Compound & Case & Functional & Remark & Result \\
\hline
isolated neutral C–Mo atom pair & lowest electronic state found, relative to the separate atoms & scalar-relativistic LDA & not checked against measurements & interaction energy (0.125 Å apart) 11563.5 eV; interaction energy (0.15 Å apart) 8351.9 eV; interaction energy (0.2 Å apart) 4897.2 eV; interaction energy (0.25 Å apart) 3153.3 eV; interaction energy (0.3 Å apart) 2087.6 eV; interaction energy (0.35 Å apart) 1420.8 eV \\
an isolated pair of neutral Be and Sc atoms & lowest electronic state found, relative to the separate atoms & scalar-relativistic PBE0 & not checked against measurements & interaction energy (0.3 Å apart) 864.5 eV; interaction energy (0.35 Å apart) 597.6 eV; interaction energy (0.4 Å apart) 427.7 eV; interaction energy (0.45 Å apart) 316.8 eV; interaction energy (0.5 Å apart) 242.2 eV; interaction energy (0.6 Å apart) 150.7 eV \\